First-principles data

Task: estimate the r²SCAN+U result for the chromium vanadium oxide Cr₂VO₅ (No. 15).
Answer: largest atomic moment 2.34 μB, magnetisation 0.00 T and lead of parallel spins over the best other order -8 meV per magnetic atom